{"formula": "InGaZnO4 in the amorphous phase", "case": "H atom (neighbours In at 2.06 Å (which has 5 O), In at 2.08 Å (5 O); nearest O at 2.32 and 2.48 Å) at interstitial H (charge -1; as H on metal; nearest metals In at 2.1 Å, In at 2.1 Å, Zn at 2.7 Å, Ga at 2.7 Å and In at 2.7 Å)", "xc": "r2SCAN meta-GGA", "remark": "such values missed their lab check, which had only other elements; a learned potential made the glass; usually not the lowest form at this charge", "electric quadrupole coupling constant C_Q of the ²H nucleus [MHz]": 0.024, "electric field gradient asymmetry parameter": 0.59}